With PET-MAD-S 1.6 (machine-learned potential), we obtain for ordered AlAs0.25Sb0.75 in P3m1, trigonal a ΔE_f of -0.31 eV per atom. Calculations on a sheet of TlI (+0.5% biaxial strain in its plane) with SevenNet-0 (machine-learned potential) (remark: without LO-TO splitting) yield a maximum zone-center phonon frequency (no LO-TO splitting) of 78 1/cm. Measurements on Ga0.8Al0.2As (alloy, F-43m) find a band gap of 1.7 eV (film, host layers of quantum well solar cell). Calculations on ordered Ga0.8Al0.2As in I-4, tetragonal ((001) plane strained biaxially by -2.4%) with DFT-LDA yield a computed electronic band gap of 0.56 eV. Calculations on HfPtSe2Te2 in P2/m (at 1.5 GPa) with DFT (PBEsol) yield a computed electronic band gap of 0.00 eV. Calculations on GeSiTaZr in Pmmm, orthorhombic with DFT (PBE) yield a density of states N(E) averaged over approximately E_F ± 0.2 eV of 0.453 states/eV per atom. With DFT (PBEsol), we obtain for barium tin hafnium oxide (BaSnHf2O6) in Pmm2, orthorhombic (remark: without LO-TO splitting) a maximum zone-center phonon frequency (no LO-TO splitting) of 730 1/cm. With r2SCANh, we obtain for ClCs2I5Sn in I4mm, tetragonal (external pressure of 1 GPa) a computed electronic band gap of 0.93 eV. With SCAN, we obtain for rhenium telluride (ReTe2) in P-3m1, trigonal a density of states N(E) averaged over approximately E_F ± 0.2 eV of 0.558 states/eV per atom, an average v_F of 4.458 10⁵ m/s, a near-E_F spin polarization of 29.45 % and a highest spin moment of any atom of 1.303 Bohr magnetons.